DFT results

Calculations on CrTaAs₂ (space group P-3m1) with LDA (remark: doubtful: it includes the strain energy of another functional's geometry) yield a formation energy of -0.22 eV/atom.
Calculations on RuCoGa₂ (space group P4/mmm) with PBEsol yield a formation energy of -0.33 eV/atom.